Computed values

We ran optB86b-vdW on the (11-20) PbCdSSe surface [#160] (8.2 Å thick film) and found that its calculated E<sub>g</sub> is 1.23 eV.